{"compound": "Ti4CrWGa4", "space_group": "#83", "method": "AM05", "density of states within about 0.4 eV of the Fermi energy [states/eV per atom]": 0.681, "spin polarization near the Fermi level [%]": -17.31, "largest local magnetic moment (spin contribution) [μ_B]": 2.801}
{"compound": "SrRh2As2", "space_group": "#14", "system": "(001) slab, d_slab = 8.4 Å", "method": "DFT (PBEsol)", "γ_surf [J/m^2]": 0.92}
{"compound": "Zr6FeGa2", "space_group": "P-62m", "system": "Pb substituting for Ga, 1 in 6", "method": "r2SCAN meta-GGA", "density of states within about 0.4 eV of the Fermi energy [states/eV per atom]": 0.996}
{"compound": "ordered Cd0.8Zn0.2S0.8Te0.2", "space_group": "#119", "system": "(100) slab, d_slab = 4.1 Å", "method": "BEEF-vdW", "electron affinity (EA) [eV]": 3.99}
{"compound": "ZrPbO4", "space_group": "#88", "system": "(110) slab, d_slab = 5.5 Å", "method": "DFT (PBEsol)", "γ_surf [J/m^2]": 1.28}
{"compound": "Pt5AlSn", "space_group": "#123", "method": "DFT (PBEsol)", "density of states within about 0.4 eV of the Fermi energy [states/eV per atom]": 0.512}
{"compound": "ordered In0.25Al0.75P0.5Sb0.5", "space_group": "#156", "system": "neutral vacancy on the Al sublattice (V_Al) (next to 4 Sb), relative to the pure elements, supercell of 32 atoms", "method": "HSE06 hybrid DFT", "remark": "doubtful: it includes the strain energy of another functional's geometry", "defect formation energy [eV]": 2.91}
{"compound": "BiSb3SeTe5", "system": "neutral Bi-on-Te antisite (site 3 of 5) in a sheet, 20-atom cell", "method": "DFT (PBEsol)", "remark": "doubtful", "work function Φ [eV]": 4.89}